| Compound | Case | Functional | Remark | Hf 4f7/2 BE (vs. E$_{vac}$ of the adsorbate-free surface, one-point calibration to experiment) [eV] |
|---|---|---|---|---|
| clean monoclinic HfO$_{2}$($\bar{1}$11) surface | surface Hf atom (bonded to 6 O, and to Cl of the adsorbate; 1.3 Å below the adsorbate-free surface's top heavy atom; one of 3 alike) beside the adsorbed product of the step TiCl3* → TiCl2* + Cl* (earlier: TiCl4 dissociates at its bond to Cl), areal coverage of 0.76 per square nanometer | HSE06 ΔSCF on r²SCAN+rVV10 geometries | its lab check passed, but had no case like this; its calibration, in a metal, may not carry over; the product may have lower forms; less sure for a transition metal in a compound | 21.84 |